DFT results

According to rev-vdW-DF2, Mo(PhEt)2 adsorbed on Mo(110) precovered with 9.1 H per nm² (1.75 nm² cell, PhEt: ethylbenzene) has a closest C(ads)–Mo(surf) contact of 2.26 Å, a d$_{max}$(C-C) within the adsorbate of 1.53 Å and a d$_{max}$(Mo-C) within the adsorbate of 2.45 Å.